Calculated properties

Task: estimate the rev-vdW-DF2 result for AlH2(Me-amd) adsorbed on Al-terminated NiAl(100) (Me-amd: N,N'-dimethylacetamidinate).
Answer: C-C bond length within the adsorbate 1.53 Å and longest Al-H bond length within the adsorbate 1.76 Å